First-principles data

r2SCAN+rVV10 run on C18H16N2S3 (No. 15) finished: field gradient Vzz (N) = -7.79 ×10²¹ V/m², field gradient's asymmetry (N) = 0.01, quadrupole coupling size (N) = 3.85 MHz, highest NQR line (N) = 2.90 MHz